We ran r2SCAN on the (010) surface of Zn3BeO4 (space group Pmn21) (ending in Zn2O2 over BeO, from the bulk band edges) and found that its CBM depth below vacuum is 4.06 eV.
We ran r2SCAN on the (01-12) facet of Cs3(B12H12)Cl (space group R-3m) (terminated by a half layer of Cs2H4, with H beneath, from the bulk band edges) and found that its CBM depth below vacuum is 0.19 eV.
When the (11-1) facet of Bi4Sb2S9 (space group C2/c) (terminated by a half layer of Bi2S2, with S beneath, from the bulk band edges) is calculated with HSE06, the CBM depth below vacuum is 3.59 eV.
When the (001) facet of Cu4TiSe4 (space group I-42m) (terminated by a half layer of Cu, with 2 Se beneath, from the bulk band edges) is calculated with HSE06, the CBM depth below vacuum is 2.47 eV.